InMo4C2As (P-6m2, no. 187) was studied in WC, where its volume per atom equals 13.8 A^3/atom.
Cu8Mn (I4/mmm, no. 139) was studied in PBEsol (remark: not the ground state), where its lowest Γ-point phonon frequency excluding acoustic modes (imaginary reported as negative) equals 145.3 cm^-1.
Within LDA, SnPdNi2 (P63/mmc, no. 194) is found to have an electronic density of states near the Fermi level (within about 0.2 eV) of 0.626 states/eV per atom.
antifluorite magnesium methanide (-1.5% biaxial strain in the (001) plane) was studied in vdW-DF-cx (remark: without LO-TO splitting), where its highest Γ-point phonon frequency equals 420 cm^-1.
In6As5N (P31m, no. 157) (-0.5% biaxial strain in the (10-10) plane) was studied in r²SCAN, where its theoretical E_gap equals 0.00 eV.
Ga2Ag2SeTe3 (C2, no. 5) was studied in HSE06, where its mean separation ⟨d⟩ between gallium and its 4 closest neighbors equals 2.589 Å.
Au2RhLu (P4/mmm, no. 123) (on the lattice of ScRhAu2) was studied in HSE06, where its lowest Γ-point phonon frequency excluding acoustic modes (imaginary reported as negative) equals 109.3 cm^-1.
GaPdMo (P-6m2, no. 187) was studied in r2SCAN+SOC, where its volume per atom equals 14.9 A^3/atom.
NbTaSi2C4 (P3m1, no. 156) was studied in PET-OMat-S (machine-learned potential), where its heat of formation equals 0.10 eV per atom.
Within PBEsol, SrNiF6 (R-3m) is found to have a theoretical direct band gap of 1.411 eV.
Ni2BaSi (Pmmn, no. 59) was studied in optB88-vdW, where its electronic density of states near the Fermi level (within about 0.2 eV) equals 0.494 states/eV per atom.
Al4CuCo (R-3m, no. 166) was studied in HSE06, where its volume per atom equals 15.4 A^3/atom.
GaIn2Y2N5 (R-3m, no. 166) (-1.5% biaxial strain in the (10-10) plane) was studied in r²SCAN, where its volume per atom equals 12.5 A^3/atom.
Within WC, YCuAu4 (R3m) is found to have an electronic density of states near the Fermi level (within about 0.2 eV) of 0.539 states/eV per atom.
Within r2SCAN+SOC, NbTaCN (P63mc, no. 186) is found to have a heat of formation of -0.95 eV per atom.
In2Ru2YC (P4/mmm, no. 123) was studied in HSE06, where its heat of formation equals -0.22 eV per atom.
barium monoferrite (Fe2BaS4) (I4/m, no. 87) was studied in LDA+U, where its net magnetic moment μ equals 0.00 μB/atom.
NiY2P (Amm2, no. 38) was studied in PBEsol+DMFT, where its maximum long-time d-shell magnetic moment in the paramagnetic phase equals 0.052 μ_B, its largest equal-time local magnetic moment of any d shell equals 1.021 μ_B and its ratio of the quasiparticle effective mass to the band mass equals 1.075.
Within HSE06, MoNbSi4 (C2/m, no. 12) (at 3 GPa) is found to have a lowest Γ-point phonon frequency excluding acoustic modes (imaginary reported as negative) of 206.3 cm^-1.
Within rigid-ion Morse (force field), MnSr2O3 (Immm, no. 71) (remark: doubtful: it relaxed to a cell whose proportions differ from the given one's by over 8%) is found to have a lowest Γ-point phonon frequency excluding acoustic modes (imaginary reported as negative) of -55.98 cm^-1.
Hf2Ta2C3N (Pmmm) was studied in HSE06, where its volume per atom equals 11.6 A^3/atom.
Within r2SCAN+rVV10, Mo3S2SeTe3 (Cm) (at 6 GPa) is found to have a theoretical E_gap of 0.47 eV.
Within r²SCAN, Al4InP2N3 (R3m, no. 160) is found to have a lowest Γ-point phonon frequency excluding acoustic modes (imaginary reported as negative) of 61.78 cm^-1.
Within WC, MgPbP2O8 (C2/m) (remark: doubtful) is found to have a direction-averaged hole mass m_h (harmonic mean) of 2.051 m0.